Calculated properties

With B2GP-PLYP-D3(BJ)//ωB97X-D3(BJ), we obtain for Br⁺ fragment ion production via e⁻ + SiFBr₂ → SiFBr + Br⁺ + 2e⁻ in the gas phase (remark: not checked against measurements) a thermochemical threshold energy at 0 K of 13.77 eV.
With transition-state theory on optB88-vdW//r2SCAN+rVV10, we obtain for the reaction [C4H9S]* + Mo(PhEt)2 → [C4H9S]Mo(PhEt)* + PhEt (Mo(PhEt)2 = bis(ethylbenzene)molybdenum) at a full inhibitor layer of butanethiol (bound by BuSH → C4H9S* + ½ H2; 5.9 per nm²) on Mo (110), bare (1.54 nm² slab cell, gas phase at 10 Pa) (remark: not checked against measurements; from a constrained structure, not a true saddle; its electronic state is in doubt; with estimated vibrations) a log10 of the rate constant of the reaction from the adsorbed state in s⁻¹ (250 °C) of -63.2.
With transition-state theory on optB88-vdW//r2SCAN+rVV10, we obtain for Mo(CO)6 adsorbed on a full inhibitor layer of acetic acid (bound by AcOH → C2H3O2* + ½ H2; 7.4 per nm²), less one molecule per cell, on W (110), bare (1.48 nm² of surface per supercell) (remark: not checked against measurements; with estimated vibrations) a log10 of the rate constant of molecular desorption in s⁻¹ (150 °C) of 12.2.
With transition-state theory on r2SCAN+rVV10, we obtain for the reaction MoCl5 → MoCl4* + Cl* (opening one of the surface's Si-Si bonds) on Si(100)-(2×1), with one H on each dimer atom (1.18 nm² cell, gas at 10 Pa) (remark: this method missed its lab check on sticking probabilities; a lower path may exist; the product can fall back, so it assumes a further step that takes 1 s; with estimated vibrations) a log10 of the net rate per site in s⁻¹, ignoring competing reactions (150 °C) of -6.7, a log10 of the net rate per site in s⁻¹, ignoring competing reactions (250 °C) of -7.8, a log10 of the net rate per site in s⁻¹, ignoring competing reactions (350 °C) of -8.7 and a log10 of the net rate per site in s⁻¹, ignoring competing reactions (450 °C) of -9.4.
Calculations on a Ga atom (bonded to 4 O; 3.30 Å from the defect) at an O vacancy (charge +2; the missing O was bonded to 2 In and 1 Ga; nearest metals Ga at 2.1 Å, In at 2.5 Å, In at 2.5 Å, Ga at 2.6 Å and Ga at 3.3 Å) in a-InGaZnO₄ with r2SCAN (remark: not checked against measurements; a learned potential made the glass; without the cell's charged background, about 0.2 eV higher per unit of positive charge; with the core hole its sign may differ) yield an initial-state Ga 1s binding-energy shift (relative to its element's mean in the defect-free film) of 0.16 eV and an initial-state Ga 1s binding-energy shift (relative to the same atom without the defect) of 0.08 eV.
With ωB97M-V//r2SCAN+rVV10, we obtain for MeSH adsorbed on Si0.5Ge0.5(100)-(2×1), with one H on each dimer atom (coverage 0.82 per nm², intact) (remark: not checked against measurements; one random arrangement of the alloy) an adsorption energy (negative if bound) of -0.27 eV.
With r2SCAN+rVV10, we obtain for polar o-Hf₀.₅Zr₀.₅O₂ with 6.25% of the cations replaced by Y and 1.56% of the O sites left vacant as compensation (polar-phase (111) in-plane lattice, ε∥ = +1%, this phase in its lowest-energy epitaxial orientation, single quasirandom Hf₁₅Zr₁₅Y₂O₆₃ supercell) (remark: not checked against measurements) a theoretical band gap (counting any defect levels) of 3.81 eV.
With transition-state theory on PBE0-D3(BJ), we obtain for the gas-phase reaction BEt3 + H2O → BEt2(OH) + C2H6 (remark: not checked against measurements; the barrier from the reactants' complex may be much higher) a log10 of the rate per molecule in s⁻¹ under 100 Pa of the co-reactant (200 °C) of -6.5, a log10 of the rate per molecule in s⁻¹ under 100 Pa of the co-reactant (300 °C) of -5.0 and a log10 of the rate per molecule in s⁻¹ under 100 Pa of the co-reactant (400 °C) of -3.9.
With r2SCAN on HSE06 geometries, we obtain for a defect pair of the hydrogen interstitial and a substitutional carbon impurity at the oxygen site in quartz (silicon dioxide) (P3₂21) (charge 0, spin 1/2, about C1 symmetry, nucleus: O with 2 Si at 1.61 to 1.62 Å, 2.8 Å from the atom with the most spin) (remark: in a test radical the isotropic part was over 25% off the all-electron value) an isotropic ¹⁷O hyperfine coupling a of -7.42 MHz and an axial ¹⁷O hyperfine coupling b (A∥ = a + 2b) of -3.12 MHz.
Calculations on the gas-phase dissociation SiEt2Cl → SiEtCl + C2H5 with PBE0-D3(BJ)//ωB97X-D3(BJ) (remark: not checked against measurements) yield a bond dissociation energy at 0 K of 2.35 eV.
Calculations on the breaking of the Y-O bond by HF(aq) in yttrium silicate modeled as the cluster Y(OH)₂(H₂O)-OSi(OH)₃ (with 3 extra explicit water molecules and 1 M etchant, route where the new group first attaches to the metal) with ωB97M-V/SMD//B3LYP-D4 (remark: this method missed its lab check; includes the metal's uptake of water; the metal may hold too few waters; forms with a further bridge, which can be much lower, were left out) yield an electronic energy of the product complex relative to the separated reactants of -145.0 kJ/mol.
With r2SCAN+rVV10//rev-vdW-DF2, we obtain for ring-closed C(C(CH₂)(CH₃))CH(O)CHC(CH₂)CHCH adsorbed on ruthenium (0001) (remark: the same calculation in rev-vdW-DF2 missed its lab check) a formation energy (against CH4(g), H2O(g) and H2(g)) of 7.96 eV.
Calculations on [Bi(HO₂)₂(H₂O)₄]⁺ in aqueous solution (roughly octahedral, singlet, ligand bound by 2 O, protonated at O ×2; ligand, in any protonation state: peroxide) with ωB97M-V/SMD//B3LYP-D4 with no outer waters yield a lowest Wiberg bond order from Bi to the ligand's O of 0.57, a highest Wiberg bond order from Bi to the ligand's O of 0.58, a lowest Wiberg bond order from Bi to water of 0.15 and a highest Wiberg bond order from Bi to water of 0.27.
With ωB97M-V with measured sublimation enthalpies, we obtain for the reaction Ir(MeCp)(cod)(g) + 37/2 H2(g) → Ir(s) + 14 CH4(g) (cod: 1,5-cyclooctadiene) (remark: this method missed its lab check) a reaction enthalpy at 298 K of -13.34 eV.
With r2SCAN on r2SCAN+rVV10 geometries, we obtain for wurtzite Al₀.₇₅₀Sc₀.₂₅₀N, 180° domain wall, (101̄0) wall plane (IDB* zigzag inversion boundary, a single random decoration of 216 lattice sites) (remark: not checked against measurements) a wall energy of 159 mJ/m² and a mean barrier for the wall to move one step, held flat of 386 mJ/m².
With r2SCAN, we obtain for Si substituting for Mo at the (103)[010] symmetric tilt grain boundary in C11b MoSi2 (one antisite atom per 0.99 nm²) (remark: not checked against measurements) a segregation energy from a substitutional site in bulk MoSi2 (negative if bound) (most stable site) of -1.28 eV.